Boltzmann transport at a constant relaxation time (r²SCAN's bands fitted to HSE06's, with spin-orbit coupling) predicts that ordered Sn0.75Ge0.25 in Pmn2_1, no. 31 (temperature: 300, bands: hse06, doping: 18) has a Seebeck coefficient with 10¹⁸ holes per cm³ at 300 K from the bands alone of -24 μV/K, a conductivity mass with 10¹⁸ holes per cm³ at 300 K of 0.15 mₑ, a complexity factor with 10¹⁸ holes per cm³ at 300 K of 2.0, a peak power factor with holes at 300 K for 10 fs of 3.2 μW/(cm K²), a peak power factor with holes at 300 K for 10 fs along the best axis of 4.8 μW/(cm K²) and a ratio of the best axis's peak power factor with holes at 300 K to the worst axis's at that doping of 2.3.